Computed values

[LDA] bilayer of WSiGeN4 (N-Ge-N-W-N-Si-N from the bottom) on WSiGeN4 (N-Si-N-W-N-Ge-N from the bottom) in AbBcBbA CbBaBbC stacking, sites lettered from the bottom, anions in capitals (remark: not checked against measurements): E − E(AbBcBbA BaAcAaB) = 37.25 meV per unit cell, perpendicular distance between facing atomic planes of neighbouring layers = 3.013 angstrom, ω_shear (rigid layers) = 7.4 cm-1, rigid-layer compressional mode frequency = 19.3 cm-1
[HSE06-D3(BJ) on r2SCAN+rVV10 geometries] bilayer of WSiGeN4 (N-Si-N-W-N-Ge-N from the bottom) on MoSi2N4 in AbBcBbA CbBaBbC stacking, sites lettered from the bottom, anions in capitals, strained to a common lattice (remark: not checked against measurements; sensitive to the layer spacing, which this method didn't relax): E − E(AbBcBbA BaAcAaB) = 66.09 meV per unit cell